First-principles data

cubic Ca3Ga4Ni4 (space group I-43m, #217), (100) slab, top layer half a layer of Ca, then 2 Ni; r²SCAN; work function: 2.79 eV
tungstenite (tungsten(IV) sulfide) (space group P63/mmc, #194), carbon replacing sulfur neighboring oxygen replacing sulfur; HSE06; binding energy (positive if they attract) (Fermi level at the conduction band's bottom): -0.07 eV
m-hafnium dioxide, silicon replacing hafnium neighboring a fluorine interstitial defect; HSE06 (remark: some electrons of Si_Hf–F_i(-3) may be the host's own; Si_Hf–F_i can rearrange into a lower defect; some electrons of Si_Hf(-2) may be the host's own; F_i can rearrange into a lower defect); binding energy (positive if they attract) (Si_Hf(-2) + F_i(-1) → Si_Hf–F_i(-3)): 0.07 eV
Hf8C4N (space group R-3m), (10-11) surface, ending in 4 Hf over C2N; r²SCAN; work function: 4.59 eV